When tetragonal Ge₁₀Ir₄Sc₅ [P4/mbm] is calculated with r2SCAN, the density is 8.48 g/cm³, the energy above competing phases is 28 meV/atom, the cohesive energy is 5.32 eV/atom and the states at Fermi level is 0.37 per eV per atom.
We ran r2SCAN on tetragonal AlCuSe₄Zn₂ [I4̄] and found that its density is 5.04 g/cm³, its energy above competing phases is 2 meV/atom and its cohesive energy is 3.37 eV/atom.
When monoclinic C₃TaTi₅ [C2/m] is calculated with r2SCAN, the density is 6.34 g/cm³, the cohesive energy is 6.74 eV/atom and the states at Fermi level is 0.53 per eV per atom.
We ran r2SCAN on orthorhombic La₃Ru₂Sn₃ [Cmcm] and found that its density is 7.68 g/cm³, its energy above competing phases is 109 meV/atom, its cohesive energy is 4.86 eV/atom and its states at Fermi level is 0.77 per eV per atom.
When trigonal F₉Ir₂Ni [P321] is calculated with r2SCAN, the density is 6.66 g/cm³, the energy above competing phases is 58 meV/atom, the cohesive energy is 3.95 eV/atom and the states at Fermi level is 0.30 per eV per atom.
Experiment gives CdSe (P63mc) a density of 5.74 g/cm³ (300 K) and a cohesive energy of 2.359 eV per atom (atomization energy per formula unit). When cadmoselite (cadmium(II) selenide) is calculated with r2SCAN+rVV10, the density is 5.59 g/cm³, the energy above competing phases is -376 meV/atom and the cohesive energy is 2.74 eV/atom.
In experiments on VO (Fm-3m), the cohesive energy is 1195 kJ/mol (heats of formation). In experiments on VO (rock-salt, Fm-3m), the density is 5.6 g/cm³ (stoichiometric VO1.00 with many lattice vacancies, pycnometry). We ran r2SCAN on rock-salt VO [Fm-3m] (no spin) and found that its density is 6.17 g/cm³, its cohesive energy is 5.39 eV/atom and its states at Fermi level is 1.144 per eV per atom.
When ZrTa2C2 [R-3m] is calculated with r2SCAN, the density is 11.73 g/cm³, the energy above competing phases is -9 meV/atom, the cohesive energy is 8.20 eV/atom and the states at Fermi level is 0.19 per eV per atom.
We ran r2SCAN on lacunar spinel AlMo₄S₈ [F4̄3m] and found that its density is 4.73 g/cm³, its energy above competing phases is -26 meV/atom and its cohesive energy is 4.83 eV/atom.
When orthorhombic N₃TiZr₂ [Immm] is calculated with r2SCAN, the density is 6.68 g/cm³, the energy above competing phases is 63 meV/atom, the cohesive energy is 6.96 eV/atom and the states at Fermi level is 0.38 per eV per atom.
When tetragonal Al₄Ir₅Ta [P4/mmm] is calculated with r2SCAN+rVV10, the density is 15.07 g/cm³, the energy above competing phases is -1 meV/atom, the cohesive energy is 7.11 eV/atom and the states at Fermi level is 0.17 per eV per atom.
When hexagonal InMo₃S₃ [P6₃/m] is calculated with r2SCAN, the density is 5.68 g/cm³, the energy above competing phases is 27 meV/atom and the cohesive energy is 4.62 eV/atom.
Experiment gives Fe (P63/mmc) a density of 8.28 g/cm³ (ϵ (hcp), 300 K, high-pressure phase, extrapolated to zero pressure). Experiment gives Fe (bcc, Im-3m) a cohesive energy of 4.28 eV per atom (extrapolated to 0 K). We ran r2SCAN on hcp elemental iron and found that its density is 7.62 g/cm³, its energy above competing phases is 168 meV/atom, its cohesive energy is 4.50 eV/atom and its states at Fermi level is 1.04 per eV per atom.
When Ba2Cd2(PO4)2(TeO3) [P21/c] is calculated with r2SCAN, the density is 5.06 g/cm³, the energy above competing phases is 20 meV/atom and the cohesive energy is 4.92 eV/atom.
In experiments on MoO(PO4) (P4/n), the density is 4.19 g/cm³ (single crystal, X-ray density, X-ray diffraction). We ran r2SCAN+U on MoO(PO4) [P4/n] and found that its density is 4.18 g/cm³ and its energy above competing phases is -22 meV/atom.
When hexagonal GeLiZn [P6̄m2] is calculated with r2SCAN, the density is 4.99 g/cm³, the energy above competing phases is -7 meV/atom, the cohesive energy is 2.58 eV/atom and the states at Fermi level is 0.16 per eV per atom.
When orthorhombic BiBrSe₂Sn [Pnma] is calculated with r2SCAN+rVV10, the density is 6.11 g/cm³, the energy above competing phases is 33 meV/atom and the cohesive energy is 3.12 eV/atom.
When Ta3GaC2 [P63/mmc] is calculated with r2SCAN, the density is 13.44 g/cm³, the energy above competing phases is -7 meV/atom, the cohesive energy is 7.63 eV/atom and the states at Fermi level is 0.08 per eV per atom.
When Hf35As [P-6m2] (no spin) is calculated with r2SCAN, the density is 13.21 g/cm³, the cohesive energy is 6.29 eV/atom and the states at Fermi level is 0.671 per eV per atom.
We ran r2SCAN on monoclinic Cu₃Mo₂O₁₀ [P2₁/c] and found that its density is 4.36 g/cm³, its energy above competing phases is 65 meV/atom and its cohesive energy is 4.78 eV/atom.
When cubic Ag₃₂HfSc₃₁ [Im3̄m] is calculated with r2SCAN, the density is 6.54 g/cm³, the energy above competing phases is 10 meV/atom, the cohesive energy is 3.74 eV/atom and the states at Fermi level is 0.71 per eV per atom.
When orthorhombic AlFeNb [Cmcm] is calculated with BEEF-vdW, the density is 6.70 g/cm³, the energy above competing phases is 39 meV/atom and the states at Fermi level is 1.07 per eV per atom.
When monoclinic AgCaZn [C2/m] is calculated with r2SCAN, the density is 5.42 g/cm³, the energy above competing phases is 2 meV/atom, the cohesive energy is 2.44 eV/atom and the states at Fermi level is 0.55 per eV per atom.
When orthorhombic LaO₉Ta₃ [Cmcm] is calculated with r2SCAN+rVV10, the density is 7.90 g/cm³ and the cohesive energy is 7.49 eV/atom.
We ran r2SCAN on tetragonal AlTi₅Zn₂ [P4/mmm] and found that its density is 5.10 g/cm³, its energy above competing phases is 31 meV/atom, its cohesive energy is 3.98 eV/atom and its states at Fermi level is 0.55 per eV per atom.
When hexagonal Bi₂Tl [P6/mmm] is calculated with r2SCAN+rVV10, the density is 11.00 g/cm³, the cohesive energy is 2.46 eV/atom and the states at Fermi level is 0.46 per eV per atom.
We ran r2SCAN on orthorhombic IrOY₃ [Cmcm] and found that its density is 7.76 g/cm³, its energy above competing phases is 82 meV/atom, its cohesive energy is 6.15 eV/atom and its states at Fermi level is 0.59 per eV per atom.
When cubic ordered MgTe₀.₇₅S₀.₂₅ [P4̄3m] is calculated with r2SCAN+rVV10, the density is 3.51 g/cm³, the energy above competing phases is 48 meV/atom and the cohesive energy is 3.38 eV/atom.
We ran r2SCAN on tetragonal MgOs₄Ta₃ [I4/mmm] and found that its density is 17.71 g/cm³, its energy above competing phases is -14 meV/atom, its cohesive energy is 7.66 eV/atom and its states at Fermi level is 0.35 per eV per atom.
We ran HSEsol on triclinic Al₄BiCu₈In₄Te₁₅ [P1] and found that its density is 5.88 g/cm³ and its energy above competing phases is 38 meV/atom.
We ran r2SCAN+U+rVV10 on triclinic BiCr₈F₄₈Mg₃ [P1] and found that its density is 3.63 g/cm³ and its energy above competing phases is 25 meV/atom.
Experiment gives BaGa2GeS6 (trigonal, R3) a density of 3.902 g/cm³ (calculated from lattice parameters, X-ray). When triclinic BGGS [P1] is calculated with r2SCAN, the density is 3.78 g/cm³, the energy above competing phases is 10 meV/atom and the cohesive energy is 4.03 eV/atom.